interstitial O in amorphous InGaZnO4, at a site where it rests at charge 0 as a peroxide ion, with O bonded to Ga at 1.95 Å, In at 2.29 Å, and O bonded to Ga at 1.90 Å, Zn at 1.97 Å
functional: r2SCAN
remark: a learned potential made the glass; not checked against measurements, and a related check on crystals missed; a single hole may be bound too weakly; one site in one model
acceptor level (0/-) below E_c: 0.32 eV
double acceptor level (-/2-) below E_c: 0.96 eV
acceptor level (0/-) above E_v: 1.07 eV
double acceptor level (-/2-) above E_v: 0.43 eV